{"formula": "α-cristobalite SiO2(101) with 4.9 single silanols per nm²", "case": "reaction O-SiH(NMe2)2* + H2O + H2O → O-SiH(NMe2)(OH)* + HNMe2 + H2O (co-reactant's ligand exchange; following O-H* + SiH(NMe2)3 → O-SiH(NMe2)2* + HNMe2; the grafted Si is bonded to one O of the surface), 1.63 nm² cell", "xc": "RPBE//r²SCAN+rVV10", "remark": "not checked against measurements", "coadsorption energy E_co-ads of both molecules before they react, negative if bound [eV]": -0.64, "reaction energy with both reactants and products at infinite separation [eV]": -0.34, "E(separated products, best site found) − E(separated reactants) [eV]": -0.77, "product-complex energy relative to the separated reactants (products adsorbed, not yet desorbed) [eV]": -0.56, "combined desorption energy of both gas-phase products [eV]": 0.21}
{"formula": "H-Si(100) surface (2×1, 1 H on each dimer atom)", "case": "etch step (*Si)2(*SiH)SiF + HF(g) + H2O(g) → (*Si)2SiF2 + *SiH2 + H2O(g) (HF breaking the Si-Si dimer bond, with H2O as the proton's relay; biaxially strained by +2%), periodic slab with a lateral area of 1.23 nm²", "xc": "HSE06-D3(BJ)//r²SCAN+rVV10", "remark": "not checked against measurements", "E(slab with both reactants co-adsorbed) − E(slab) − ΣE(isolated molecules) [eV]": -0.73, "E_rxn (non-interacting products minus non-interacting reactants) [eV]": -1.44, "adsorbed product complex energy with respect to the isolated reactants [eV]": -1.64, "E_des of the gaseous product [eV]": 0.20}